HSE06 hybrid DFT predicts that Au2BiScO4 (P-3m1) (+0.75% biaxial strain in the (0001) plane) has a computed band gap of 2.2 eV.

revPBE predicts that VWO5 (I4mm) has a computed band gap of 0.0 eV.

PBE0@PBE gives NbCl2I2 (Immm) a computed band gap of 2.5 eV.

PBE+D3(BJ) gives BiVSe4 (P-6m2) ((0001) biaxial strain, ε = +1.5%) a computed band gap of 0.0 eV.